First-principles data

hydroxylated monoclinic HfO2(-111), with 2.3 terminal OH and 2.3 bridging OH per nm², band of the torsion of OH bonded to Hf (one mode per cell) at the reacting site before the step O-H* + HfCl4 → O-HfCl3* + HCl, 1.3 nm² cell by r2SCAN+rVV10 (remark: not checked against measurements) -> IR intensity per cell with the field normal to the surface 51 km/mol
wurtzite gallium nitride (P63mc, No. 186), substitutional P on the N site, charge +1, spin 1/2, about C1 symmetry, nucleus: N with 4 Ga at 1.92 to 1.97 Å, 3.22 Å from the atom with the most spin by DFT-HSE06 -> p-projected spin magnetization within the atom's PAW sphere 0.074 electrons